DFT results

## bare TiN (100) substrate, C atom (bonded to 3 H and Ga, and to Ti of the surface) of intact adsorbed GaMe3, surface coverage 0.86 nm⁻²
r2SCAN ΔSCF on r2SCAN+rVV10 geometries results
remark: its lab check passed, but had no case like this; the hole is probably overscreened in this small cell
binding energy Eb of the carbon 1s level with respect to the Fermi energy after calibration to one experimental line: 284.61 eV

## amorphous InGaZnO4 (cooled at 3 K/ps), O atom (bonded to 1 In, 1 Ga and 2 Zn; 2.74 Å from the defect) at interstitial H (charge -1; as H on metal; nearest metals Ga at 1.6 Å, In at 2.1 Å, Zn at 2.6 Å, Zn at 3.2 Å and Zn at 3.3 Å)
LAK on r2SCAN geometries results
remark: such values missed their lab check; a learned potential made the glass; usually not the lowest form at this charge; includes a lasting rearrangement of the glass
NQCC C_Q for ¹⁷O: -1.90 MHz

## a shorted capacitor of polar (Pca21) HfO2 (111) between Rh(111) electrodes, 6 cation planes thick, fcc Rh strained to fit the film, abrupt single-domain model, polarization counted from cubic fluorite
r2SCAN+rVV10 results
remark: this method missed its lab check; includes any change in the interface's bonding
n-type SBH difference between polarization states (away from minus toward the electrode): -0.10 eV
thick-film-scaled change in the interfacial barrier EC − EF on ferroelectric switching (P away from minus toward the electrode): -0.10 eV
effective electrode screening length (λ_eff): -0.013 angstrom

## amorphous Si3N4 with 4.3×10¹⁴ cm⁻² NH2 and 4.3×10¹⁴ cm⁻² NH, reaction MoCl5 → MoCl5* (in which the surface's Si-N bond parts), simulation cell cross-section 1.16 nm²
r2SCAN+rVV10 results
remark: its edge-sharing tetrahedra may be unusually reactive; one patch of a glass that a learned potential made; the slab has a lower form
d_Cl-Si (new bond, product state): 2.15 angstrom

## additional H adatom on Mo(321) already carrying 13.5 H atoms/nm², cell cross-section 1.11 nm^2
RPBE//rev-vdW-DF2 results
remark: the same calculation in rev-vdW-DF2 missed its lab check on clean surfaces
formation energy referenced to gas-phase H2: -0.27 eV
change in adsorption energy relative to the clean surface (positive = weaker binding): 0.42 eV

## otherwise clean Si(001)-2×1, reaction Br* + H* → HBr(g) (recombinative desorption) at facing atoms of two dimer rows (Si-Br and Si-H), 2.36 nm² cell
rev-vdW-DF2//r2SCAN+rVV10 results
remark: not checked against measurements; a state with two lone dangling bonds may have a lower, spin-polarized form
ΔE to the non-interacting products (reaction energy): 2.35 eV

## gaseous Al(C2H5)2(CH3)
PBE0-D3(BJ) results
magnitude of the electric dipole moment, μ: 0.10 D
ε_HOMO: -6.91 eV
computed HOMO–LUMO separation: 6.47 eV
zero-point energy: 430.2 kJ mol⁻¹
standard-state entropy at 298 K: 420 J/(mol K)

## O_i in a-In-Zn-O (In:Zn = 5:1), charge -2, as an oxide ion, with O bonded to In at 2.07 Å, In at 2.18 Å, In at 2.21 Å
r²SCAN results
remark: a learned potential made the glass
harmonic wavenumber of the highest localised defect vibration (host immobilised): 521 cm^-1
Bader charge of that O: -1.29 e

## the reaction SiHF2* → SiF2* + H* on Rh(211)
r2SCAN+rVV10//rev-vdW-DF2 results
remark: not checked against measurements; the slab's lower magnetic state isn't used
reaction energy relative to isolated adsorbed species, without coadsorbate interactions: -1.35 eV

## AlBr3 adsorbed on the W(110) surface
rev-vdW-DF2 results
remark: this method missed its lab check; a pose with a barely broken bond is lower; some starts fell apart, so it may be short-lived
chemisorption or physisorption energy (negative if bound): -2.77 eV
E_f [reference phases: Al(s), HBr(g), H2(g)]: -5.76 eV

## bare (100) face of silicon (asymmetric dimers, p(2×2) periodicity) versus noncrystalline Al2O3 carrying 7.2 OH groups per square nanometre, initial uptake of (tert-butyl)phosphine with no inhibitor, P_prec = 10 Pa
transition-state theory on optB88-vdW//r2SCAN+rVV10 (no better than guessing on published processes) results
remark: r2SCAN+rVV10 missed its lab check on sticking probabilities; first steps on ideal surfaces, not a film's selectivity; one patch of a glass that a learned potential made; the limits are for a further step that takes 1 s or no time; the slab has a lower form; this approach missed its lab check on selectivity; uptake on Al2O3 may be too low; uptake on bare Si may be too low
lower-limit uptake-rate ratio of bare silicon to Al2O3 at 400 °C (log10 scale): 7.8
lower-limit uptake-rate ratio of bare silicon to Al2O3 at 500 °C (log10 scale): 5.9
lower-limit uptake-rate ratio of bare silicon to Al2O3 at 600 °C (log10 scale): 5.2
high end of the range of log10(rate of uptake on adsorbate-free Si / rate on Al2O3) at 400 °C: 16.5
high end of the range of log10(rate of uptake on adsorbate-free Si / rate on Al2O3) at 500 °C: 15.0
high end of the range of log10(rate of uptake on adsorbate-free Si / rate on Al2O3) at 600 °C: 13.9

## amorphous In-Ga-Zn-O (In:Ga:Zn = 1:2:1), O atom (bonded to 1 In and 2 Ga; 2.83 Å from the defect) at interstitial H (charge -1; as H on metal; nearest metals Zn at 1.6 Å, Ga at 1.8 Å, In at 3.1 Å, Ga at 3.2 Å and Ga at 3.2 Å)
HSE06 on r2SCAN geometries results
remark: such values missed their lab check; a learned potential made the glass; usually not the lowest form at this charge
NQCC C_Q for ¹⁷O: 6.55 MHz

## aqueous equilibrium [WO3(OH)]⁻ + H3PO4 + H2O ⇌ [WO2(HPO4)(OH)(H2O)2]⁻, ligand, in any protonation state: phosphate
PBE0-D3(BJ)/SMD//B3LYP-D4 with 12 explicit outer waters results
remark: not checked against measurements, and ωB97M-V/SMD's mean absolute error on binding constants is 1.8 log units
logarithm of the equilibrium constant (log_10 K) at 25 °C: 2.6

## hydroxylated monoclinic HfO2(-111), with 2.3 terminal OH and 2.3 bridging OH per nm², band of the O-H stretch of hydrogen-bonded OH bonded to two Hf (one mode per cell) at the reacting site before the step OH* + CF3COOH → O2CCF3* + H2O, 1.3 nm² cell
rev-vdW-DF2 results
mean length of the bonds involved in the stretch: 1.012 angstrom

## the 180° domain wall on (11-20) in wurtzite MgSe, the armchair inversion boundary, at -3% biaxial strain across the polar axis
PBEsol results
remark: not checked against measurements
domain wall energy density: 110.9 mJ/m²
domain-wall motion barrier per unit wall area: 119.4 mJ/m²
polarization change across the domain wall: 111.3 μC cm⁻²

## SiH2N(C(CH3)(NCH(CH3)2))(CH(CH3)2)* → iPr-amd* + SiH2* on the Ni/Si-terminated NiSi(111) surface, iPr-amd: N,N'-diisopropylacetamidinate
optB88-vdW//rev-vdW-DF2 results
remark: the same calculation in rev-vdW-DF2 missed its lab check
activation energy from the adsorbed reactant: 0.77 eV

## an O vacancy near the interface of amorphous Al2O3 on amorphous In3GaZn2O8, 5.2 Å into the amorphous Al2O3 from interface 2, at a site bonded to 3 Al
HSE06 results
remark: one site in one model; the defect moves or rebonds away from this site
spin-only total magnetic moment of the supercell, charge state +2: 0.00 μB
minimum Al–Al distance across the vacancy (q = +2): 2.98 angstrom

## Ta (tantalum metal) (Im-3m), compressive loading in the [100] direction, uniaxial stress state
r²SCAN results
lateral strain ε_lat parallel to [010] at 0.8% axial shortening: 0.3 %
lateral strain ε_lat parallel to [010] at 2% axial shortening: 0.8 %
lateral strain ε_lat parallel to [010] at 4% axial shortening: 1.6 %
lateral strain ε_lat parallel to [010] at 5% axial shortening: 2.1 %
lateral strain ε_lat parallel to [010] at 5.5% axial shortening: 2.4 %
lateral strain ε_lat parallel to [010] at 6% axial shortening: 2.7 %

## TaN (P-6m2), free-standing 1.78 nm thick (10-10) film, 14 atomic layers, unlike faces with the top one Ta-terminated
PBEsol on rescaled r2SCAN geometries results
density of states at the Fermi level: 0.279 states/(eV atom)

## amorphous In-Ga-Zn-O (In:Ga:Zn = 4:2:3), In atom (neighbours O at 2.05, 2.12, 2.12, 2.15, 2.19 and 2.61 Å; nearest metal Zn at 3.12 Å; 4.78 Å from the defect) at an O vacancy (charge +1; the missing O was bonded to 2 In and 1 Zn; nearest metals In at 2.0 Å, Zn at 2.1 Å, In at 2.2 Å, Ga at 3.5 Å and In at 3.5 Å)
r²SCAN results
remark: a learned potential made the glass; it may ionize in a larger cell; this form is never the stable one in HSE06
s contribution to the local spin moment in the PAW sphere: 0.003 electrons
p-orbital spin population in the atom's PAW sphere: 0.001 electrons
nd↑ − nd↓ in the atom's PAW sphere: 0.000 electrons

## Al3Sc (scandium trialuminide) (Pm-3m), B interstitial defect (B_i), most stable position, B coordination: 4 Al + 2 Sc
r²SCAN results
d_min(B-Al): 2.07 angstrom
d_min(B-Sc): 2.22 angstrom
distance from B to the nearest ideal Al lattice site: 2.04 angstrom

## BaCu2Sb2 (P4/nmm), relaxed using the r2SCAN functional
HSE06 + Boltzmann transport with a constant mean free path results
remark: not checked against measurements
transverse orbital magnetoresistance Δρ/ρ at Bλ = 100 T nm (averaged over three axes): 3.0 %
transverse orbital magnetoresistance Δρ/ρ at Bλ = 1000 T nm (averaged over three axes): 78 %
orbital Δρ/ρ (B ∥ I, three-axis average, Bℓ = 100 T nm): 0.73 %
orbital Δρ/ρ (B ∥ I, three-axis average, Bℓ = 1000 T nm): 11 %

## monoclinic gallium(III) oxide, B–vacancy complex (B_Ga–V_Ga), in the lowest-energy configuration along its migration path
r²SCAN results
remark: a rival form or path lies close; not checked against measurements
relaxation volume for q = -3, EF at the VBM: 1.3 Å^3
Ω_rel for q = -3 with EF at the conduction-band minimum: -20.4 Å^3

## amorphous Al2O3 with 7.2 OH per nm², reaction O-H* + MoCl5 → O-MoCl4* + HCl at a full inhibitor layer of butyl(dimethylamino)dimethylsilane (bound by SiMe2(nBu)(NMe2) + H* → SiC6H15* + C2H7N; 2.7 per nm²), less one molecule per cell,, 1.11 nm² cell
optB88-vdW//r2SCAN+rVV10 results
remark: not checked against measurements; one patch of a glass that a learned potential made; the reference layer relaxed to a lower form; the separated products may be too high; the slab has a lower form
ΔE_rxn (separated reactants → separated products): -0.67 eV

## abstraction Ti(CH3)Cl3(g) + H(g) → Ti(CH3)Cl2(g) + HCl(g)
PBE0-D3(BJ)//ωB97X-D3(BJ) results
remark: the same calculation in ωB97M-V missed its lab check on activation energies; a far lower saddle may exist
enthalpy of activation at 298 K (doublet pathway, from separated reactants): 2.8 kJ mol⁻¹

## dissociation of SiCl2I* into SiClI* and Cl* on the Si-terminated TiSi(210) surface (lattice parameters b < c < a)
harmonic transition-state theory on optB88-vdW//rev-vdW-DF2 results
remark: the same calculation in rev-vdW-DF2 missed its lab check on barriers
log10 of the forward rate constant in s⁻¹ at 200 °C: 11.5
log10 of the forward rate constant in s⁻¹ at 300 °C: 11.7
log10 of the forward rate constant in s⁻¹ at 400 °C: 11.9
log10 kb (s⁻¹ per site, unit coverages) at 300 °C: 9.7

## a-HfO2 on monolayer MoS2, Hf atom (bonded to 6 O at 1.98 to 2.28 Å; 2.7 Å from the defect's centre; 2.3 Å into the amorphous HfO2 from the interface) at interstitial H (charge +1; 0.2 Å into the amorphous HfO2 from the interface) in a stack
HSE06 on HSE06+D3(BJ) geometries results
remark: one small model of the interface
q_IAO(Hf) in the ground state: 1.59 e

## B19′ CuZr martensite, structure optimized with r2SCAN, axes chosen so that c > b > a
r2SCAN + Boltzmann transport with a constant mean free path results
remark: this method missed its lab check; the lattice has imaginary phonons at 295 K in one or more functionals; the mean Hall coefficient's sign depends on the scattering that is assumed; the bands' parts of the mean Hall coefficient nearly cancel, so unequal scattering could change even its sign
orientationally averaged weak-field ordinary Hall coefficient at 295 K: 0.183 ×10⁻¹⁰ m³/C

## decomposition of surface-bound CH to surface-bound carbon and hydrogen atoms on cobalt/silicon-terminated CoSi(100)
harmonic transition-state theory on rev-vdW-DF2 results
remark: this method missed its lab check on barriers
log10 of the forward rate constant in s⁻¹ at 200 °C: -4.7
log10 of the forward rate constant in s⁻¹ at 300 °C: -1.5
log10 of the forward rate constant in s⁻¹ at 400 °C: 0.7

## surface reaction CH3CH2CH3_ads → CH3CHCH3_ads + H_ads on tetragonal MoSi2(110) terminated by both Mo and Si atoms
rev-vdW-DF2 results
remark: not checked against measurements
reaction energy relative to isolated adsorbed species, without coadsorbate interactions: 0.43 eV

## oxygen vacancy near the Si4O5N2/Si(001) interface, 0.8 Å into the amorphous Si4O5N2 from interface 1, total charge +1, reaction: among the atoms of Si-H-Si, a step that breaks Si-H and forms N-H
r2SCAN + harmonic transition-state theory results
remark: one path at one site in one model; a more direct path may be much lower; only H's modes are counted; no tunnelling; not checked against measurements
kf,H/kf,D at 125 °C: 2.1
kf,H/kf,D at 400 °C: 1.7
hydrogen/deuterium rate ratio of the back reaction at 125 °C: 4.3
hydrogen/deuterium rate ratio of the back reaction at 400 °C: 2.4

## Nb2N (diniobium nitride) (P-31m), Ni incorporated on the N sublattice (Ni_N), lowest-energy inequivalent site, rich limits bounded by the elemental phases or spontaneous vacancy formation, competing compounds not considered
optB86b-vdW on r2SCAN geometries results
remark: not checked against measurements
dissolution energy of Ni from bulk Ni (Nb-rich): 2.31 eV
dissolution energy of Ni from bulk Ni (N-rich): 5.46 eV